DFT results

| formula | space group | functional | result |
|---|---|---|---|
| Sr₃GeSi₂O₉ | C2/c, monoclinic | HSE06 | calculated smallest valence-to-conduction band separation at the same k-point 6.05 eV |
| TaTi₃FeO₁₀ | Imma, orthorhombic | HSE06 | formation energy per atom -2.88 eV atom⁻¹ |
| Zn₁₂Mg₃GeF₃₂ | C2, monoclinic | r2SCAN+rVV10 | volume 11.3 A^3/atom |
| MoWO₆ | R3, rhombohedral | r2SCAN+U | mass per unit volume 5.82 g cm⁻³; energy relative to competing phases 19 meV/atom |
| TlBi7In3IrTa4O28 | P1 | HSE06 | mass per unit volume 9.03 g cm⁻³ |
| Th₂CBi₂ | R-3m, rhombohedral | r2SCAN+rVV10 | mass per unit volume 10.61 g cm⁻³; energy relative to competing phases 359 meV/atom; cohesive energy per atom 5.41 eV atom⁻¹; N(EF) 0.50 per eV per atom |
| HfMoB4 | Immm | r2SCAN | shear modulus of elasticity 221 GPa; Young's modulus E 525 GPa |
| SnCs₂O₃ | Cmcm, orthorhombic | HSE06 | calculated smallest valence-to-conduction band separation at the same k-point 4.22 eV; calculated SOC-corrected band gap 4.21 eV; mass per unit volume 5.57 g cm⁻³; energy relative to competing phases -36 meV/atom |